Calculations on trigonal CaCd2Sb2 (P-3m1, no. 164) with GW (G₀W₀@PBE) (remark: doubtful: the step to a band edge, which was taken from another method's bands, may not hold here) yield a theoretical band gap Eg of 0.48 eV. Calculations on B3V3N8 (Pm) with revPBE yield a theoretical band gap Eg of 0.34 eV.